{"formula": "trigonal InSr2Zn6", "sg": "P-3m1", "xc": "SCAN+rVV10", "density of electronic states g(E) within roughly 0.4 eV on either side of the Fermi level [states/eV per atom]": 0.410}
{"formula": "monoclinic Co3Ni2V", "sg": "C2/m", "xc": "GGA-PBEsol", "remark": "doubtful", "density of electronic states g(E) within roughly 0.4 eV on either side of the Fermi level [states/eV per atom]": 1.266, "near-E_F spin polarization [%]": -34.94, "largest local magnetic moment (spin contribution) [Bohr magnetons]": 1.078}
{"formula": "tetragonal Ge2PdTi2", "sg": "P4/mbm", "xc": "GGA-PBEsol", "density of electronic states g(E) within roughly 0.4 eV on either side of the Fermi level [states/eV per atom]": 0.678, "Voigt–Reuss–Hill shear modulus [GPa]": 82.35, "VRH-averaged elastic modulus E [GPa]": 209.6, "stiffness matrix element C11 [GPa]": 258.9, "stiffness matrix element C12 [GPa]": 112.4, "stiffness matrix element C13 [GPa]": 112.8}
{"formula": "orthorhombic GaScY", "sg": "Pnma", "xc": "GGA-PBEsol", "density of electronic states g(E) within roughly 0.4 eV on either side of the Fermi level [states/eV per atom]": 1.023, "Voigt–Reuss–Hill shear modulus [GPa]": 29.24, "VRH-averaged elastic modulus E [GPa]": 76.64, "Poisson's ratio (Voigt–Reuss–Hill average)": 0.310, "polycrystalline longitudinal elastic wave velocity v_l [km/s]": 4.653, "transverse wave speed c_T in a polycrystalline solid [km/s]": 2.439}
{"formula": "monoclinic YC (yttrium monocarbide)", "sg": "C2/m", "xc": "vdW-DF3-opt2", "density of electronic states g(E) within roughly 0.4 eV on either side of the Fermi level [states/eV per atom]": 0.551}
{"formula": "monoclinic HfNb2S8Sn", "sg": "P2/m", "case": "neutral Sn antisite on the Nb site (site 1 of 2), supercell of 24 atoms", "xc": "rVV10", "density of electronic states g(E) within roughly 0.4 eV on either side of the Fermi level [states/eV per atom]": 0.405}
{"formula": "orthorhombic Ge2Ni4Si2Zr3", "sg": "Immm", "xc": "r²SCAN+rVV10", "density of electronic states g(E) within roughly 0.4 eV on either side of the Fermi level [states/eV per atom]": 0.373}
{"formula": "TaNb2Ir", "sg": "P42/mmc", "case": "neutral N interstitial, 32-atom cell", "xc": "r²SCAN+D3(BJ)", "remark": "doubtful: this method may have relaxed the cell to another structure than the given one", "density of electronic states g(E) within roughly 0.4 eV on either side of the Fermi level [states/eV per atom]": 0.580}